DFT results

low-density amorphous InGaZnO₄ (5.53 g/cm³), Zn atom (bonded to 5 O; to 4 O without the defect; 2.99 Å from the defect) at an O vacancy (charge +2; the missing O was bonded to 1 In, 1 Ga and 1 Zn; nearest metals Zn at 2.4 Å, In at 2.5 Å, Ga at 2.7 Å, Zn at 3.0 Å and In at 3.2 Å) by HSE06 on r2SCAN geometries (remark: such values missed their lab check; a learned potential made the glass) => ⁶⁷Zn quadrupole coupling constant (C_Q) -21.4 MHz